P trapped at a vacancy of Zr in ZrN (zirconium nitride) (space group Fm-3m, No. 225) was studied in r²SCAN+rVV10 on rescaled r²SCAN geometries (remark: not checked against measurements), where its base-10 logarithm of the number of vacancies per host atom needed to bind half of the phosphorus atoms at 100 °C equals -37.7, its base-10 logarithm of the number of vacancies per host atom needed to bind half of the phosphorus atoms at 400 °C equals -21.2 and its base-10 logarithm of the number of vacancies per host atom needed to bind half of the phosphorus atoms at 800 °C equals -13.5.